Task: estimate the r2SCAN with HSE06 band edges result for interstitial S in MgZn3S4 (I-42m).
Answer: zero-phonon line for electron capture in charge state +1 3.07 eV, E_rel (e⁻ capture at q = +1) 0.44 eV, mean phonon energy ħω for electron capture at q = +1 38 meV, Huang–Rhys factor (lower bound) for electron capture in the +1 charge state 11.5, classical ΔEb for nonradiative electron capture at charge +1 3.97 eV and Eem (radiative e⁻ capture, initial charge +1) 2.63 eV

Task: estimate the r2SCAN result for the dihafnium silicide (101) surface (I4/mcm) (Hf termination above Si).
Answer: outward shift δz of outer Hf atoms with respect to mid-slab -0.14 Å

Q: What does r2SCAN give for the (001) surface of MgIn2O4 (P4122) (ending in half a plane of In over O, MgInO3, In, MgInO3, O, In and MgInO4)?
A: The outward shift δz of outer In atoms with respect to mid-slab is -0.86 Å.

Task: estimate the r2SCAN result for a random solid solution of Sc0.25Hf0.75CoGe (Pnma).
Answer: heat of mixing 1.3 meV per atom, mixing enthalpy interaction parameter 0.020 eV per shared site, spin magnetisation per atom 0.25 μB per atom, density 10.1 g/cc and excess volume relative to Vegard's law -0.1 %

Task: estimate the r2SCAN result for the C15 MgCu2 (100) surface (a half-occupied layer of Cu termination above Mg).
Answer: vacuum work function 3.98 eV

Q: What does r2SCAN with HSE06 band edges give for a Ga vacancy (V_Ga) in yttrium gallium garnet (Ia-3d) (site 24d at 0.38 0 0.25, in the growth that favours it most)?
A: The formation energy with the Fermi level at midgap is 3.99 eV.

Q: What does r2SCAN+U+rVV10 give for BiMnCl6 (C2)?
A: The formation enthalpy is -1.17 eV per atom.

Task: estimate the r2SCAN with HSE06 band edges result for an O atom occupying a F lattice site (O_F) in fluorite calcium fluoride.
Answer: (2+/+) level relative to the valence band maximum 0.69 eV, (2+/+) level's depth below the conduction band minimum 8.76 eV, (+/0) level relative to the valence band maximum 1.88 eV, (+/0) level's depth below the conduction band minimum 7.57 eV, (0/-) level relative to the valence band maximum 4.16 eV and (0/-) level's depth below the conduction band minimum 5.29 eV

Task: estimate the HSE06 result for the BaCa2Se3 (10-12) surface (P-3m1) (BaCa2Se3 termination above BaCa2Se3, from the bulk band edges).
Answer: electron affinity 2.27 eV

Task: estimate the r2SCAN result for the silver indium sulfide (010) surface (Pna21) (AgInS2 termination above AgInS2).
Answer: calculated surface band gap 0.97 eV

Q: What does r2SCAN give for a dilute Al dopant in W3Fe3N (Fd-3m) (remark: it replaces Fe)?
A: The heat of solution ΔH_sol at the solubility limit is 1.18 eV and the relaxation volume ΔV_rel is 1.8 Å³ per solute atom.

Q: What does HSE06 give for the complex formed by an interstitial H atom and a Sb atom occupying a Ge lattice site (H_i–Sb_Ge) in argutite (germania)?
A: The pair binding energy (EF at the VBM, > 0 is attractive) is -0.51 eV, the pair binding energy (EF at midgap, > 0 is attractive) is -0.51 eV, the pair binding energy (EF at the CBM, > 0 is attractive) is -0.51 eV and the pair binding energy (neutral pair from neutral constituents, > 0 is attractive) is -0.51 eV.

Q: What does r2SCAN give for a neutral N vacancy (V_N) in W5N6 (P63/mcm) (N-rich)?
A: The formation energy is 3.09 eV.

Q: What does r2SCAN give for the La2Mn2O3Se2 (101) surface (I4/mmm) (a half-occupied layer of MnO termination above La)?
A: The local magnetic moment of the topmost Mn atoms is 3.91 Bohr magnetons.

Q: What does HSE06 give for the Na2Pd3O4 (013) surface (Immm) (NaO termination above Pd, from the bulk band edges)?
A: The electron affinity is 2.52 eV.

Task: estimate the r2SCAN with HSE06 band edges result for Cu2MgTiS4 (I-42m).
Answer: p-type pinning level above the valence band edge 0.21 eV and depth of the n-type pinning level below EC 1.09 eV